| compound | space group | case | theory | specific surface energy [J m⁻²] |
|---|---|---|---|---|
| (001) CsSrBr3 surface | Pnma | 12.1 Å thick film | SevenNet-l3i5 (machine-learned potential) | 0.16 |